Calculated properties

r2SCAN meta-GGA gives Al3 Nb1 Pd2 [#123] a cell volume per atom of 15.0 Å3/atom.
r2SCAN meta-GGA gives LaYCuAg [F-43m] an imaginary part of the interband dielectric function at 0.5 eV of 48, an imaginary part of the interband dielectric function at 0.75 eV of 44, an imaginary part of the interband dielectric function at 1 eV of 32, an imaginary part of the interband dielectric function at 1.25 eV of 16, an imaginary part of the interband dielectric function at 1.5 eV of 11 and an imaginary part of the interband dielectric function at 2 eV of 7.5.
r2SCAN+U+rVV10 gives Fe(N2H5)2(SO4)2 [P-1] a calculated band gap Eg of 3.58 eV.
r2SCAN+rVV10 gives Ba3 Bi3 Ge2 [#12] a NN Ge–Ge separation of 2.65 Å, a dNN(Ge–Bi) of 2.75 Å, a NN Bi–Bi separation of 3.44 Å, a dNN(Ba–Ge) of 3.45 Å and a dNN(Ba–Bi) of 3.51 Å.
r2SCAN meta-GGA predicts that Rh3Zn2In2 [C2/m] has a reflectivity for light of wavelength 450 nm of 45 %, a reflectivity for light of wavelength 550 nm of 51 %, a reflectivity for light of wavelength 633 nm of 56 % and a reflectivity for light of wavelength 650 nm of 57 %.
r2SCAN meta-GGA predicts that In1 Ni1 Rh1 Ti1 [#119] has an average interband ε₂ between 800 and 2500 nm of 30.
r2SCAN meta-GGA predicts that ordered Hf0.8Ti0.2N [#87] has a magnitude of the Ti quadrupole coupling constant of 7.80 MHz and a maximum titanium nuclear quadrupole resonance (NQR) frequency of 1.67 MHz.
r2SCAN meta-GGA predicts that Au1 Ba2 Zn1 [#123] has a plasma energy ħω_p of 4.65 eV, a square root of the mean-square Fermi velocity of 4.89 ×10⁵ m/s, a ρ0 × λ of 12.2 ×10⁻¹⁶ Ω m², a lowest Drude plasma frequency of 4.61 eV, a plasma frequency along the direction where it is highest of 4.75 eV and a product of resistivity and electron mean free path along the most favourable axis of 12.1 ×10⁻¹⁶ Ω m².
r2SCAN meta-GGA gives Ga1 Ni3 Zn2 [#123] a real relative permittivity (n² − k²) at 633 nm of -7.5 and an absorptive part ε2 of the complex permittivity for 633 nm light of 13.
r2SCAN meta-GGA predicts that ordered ScTe0.5S0.5 [#160] (remark: metallic, and in good metals electrons carry most of the heat) has a B/G of 1.57, a vl of 5.69 km/s, a vt of 3.34 km/s, a Debye-averaged speed of sound of 3.70 km/s, a Debye temperature (ΘD) of 399 K and a minimum phonon thermal conductivity of 0.90 W/m·K.
r2SCAN meta-GGA predicts that Pb(SH)2 [Pm] has a main component Vzz of the EFG tensor at Pb of -43.6 ×10²¹ V/m² and a quadrupole asymmetry parameter for lead of 0.11.
r2SCAN+rVV10 shifted to the HSE06 gap predicts that C10H10FeN12O2 [#14] has a calculated energy difference ΔE (absorption onset minus band gap) of 0.15 eV, an E_onset (direct absorption, α = 10/μm) of 3.01 eV, a direct absorption coefficient at 589 nm of 0.00 per μm and a photovoltaic efficiency limit of a 0.5 μm film from direct optical transitions of 7.2 %.
r2SCAN meta-GGA gives In1 Li4 Rh2 Tl1 [#115] a formation enthalpy of -0.33 eV per atom.
r2SCAN meta-GGA predicts that Cu1 Ga2 Ir1 La1 [#129] has an average La Bader charge of 1.59 e, an average Ir Bader charge of -1.04 e, an average Cu Bader charge of -0.62 e and an average Ga Bader charge of 0.04 e.
r2SCAN + SOC predicts that C7H9NO [#14] has a hole-band spin splitting of 0.00 meV, a coefficient α of the SOC-induced valence-band spin splitting of 0.00 eV Å, an energy separation of the spin-split conduction bands of 0.00 meV and a k-linear conduction-band spin-splitting coefficient of 0.00 eV Å.
r2SCAN+rVV10 gives Ag1 Cl6 Rb1 Tc1 [#163] a formation enthalpy of -1.26 eV per atom.